InAl3 (0001) (space group P6_3/mmc), thickness t = 7.7 Å by GGA-PBE (remark: doubtful) → density of states within about 0.2 eV of the Fermi level 0.537 states/eV per atom
CSi2N4 (space group P21/m), (010) surface, 6.9 Å film by GGA-PBEsol → ionization energy 5.2 eV
MoTeSe, 2D slab by revPBE (remark: doubtful: it includes the strain energy of another functional's geometry) → energy of mixing from MoTe2 and MoSe2 as such sheets -51.21 meV/atom
NaLiTaNbO6 (space group R3) by MACE-MPA-0+D3(BJ) (machine-learned potential) → elastic constant C44 60.82 GPa, highest zone-centre vibration of the computed cell 911.8 cm⁻¹, energy of mixing from NaLiNb2O6 and NaLiTa2O6 in the R3 structure -3.701 meV/atom, Poisson's ratio (Hill average) 0.252, longitudinal speed of sound in a polycrystal 5.858 km/s, transverse speed of sound in a polycrystal 3.375 km/s